Simulation summary

formula; symmetry; case; functional; result
YInSe3 (yttrium indium selenide); Pnma; -; r²SCAN+rVV10; computed electronic band gap 0.8 eV
LaNi3B (lanthanum nickel boride); Imma; -; r²SCAN+rVV10; "D_calc 7.64 g/cm3; formation energy ΔEcp relative to the most competing phases -31 meV/atom; E_coh per atom 5.48 eV atom⁻¹; total density of states (TDOS) at EF 0.53 per eV per atom"
MgNi27Si26 (magnesium nickel silicide); Pm-3m; -; r2SCAN; "shear modulus G 34 GPa; tensile modulus 97 GPa"
ordered Ta3W1.5Mo0.5; P21/m; (10-2) surface plane; r2SCAN; γ_surf 2.9 J/m^2
YPt5Si3 (yttrium platinum silicide); Cmcm; -; r2SCAN; "D_calc 12.49 g/cm3; formation energy ΔEcp relative to the most competing phases 114 meV/atom; E_coh per atom 6.05 eV atom⁻¹; total density of states (TDOS) at EF 0.32 per eV per atom"
Mg16Sn16As15P16N; C2; -; HSEsol; magnetization M 0.0 Bohr magnetons per atom
Sc-Pd-Au compound ScPd4Au3; I4/mmm; -; r2SCAN; "D_calc 13.54 g/cm3; formation energy ΔEcp relative to the most competing phases 9 meV/atom; E_coh per atom 4.35 eV atom⁻¹; total density of states (TDOS) at EF 0.26 per eV per atom"
Fe-Ni compound FeNi7; Fm-3m; double counting: fixed, kelvin: 600; r²SCAN+DMFT at 600 K with a fixed double counting; minimum of the magnetic-ion character at the VBM and at the CBM (DMFT, 0 if gapless or if the gap is set by a wide band) 0.00 %
SrPtSn; Pnma; -; r2SCAN; magnetization M 0.0 Bohr magnetons per atom
Zr-In-Al compound ZrInAl; I41/amd; -; PBEsol; "shear modulus G 67 GPa; tensile modulus 165 GPa"
CsTmSiS4; P212121; (012) surface; r2SCAN; γ_surf 0.3 J/m^2
AgSi29N40; Pm; -; r2SCAN; "D_calc 3.33 g/cm3; E_coh per atom 5.84 eV atom⁻¹"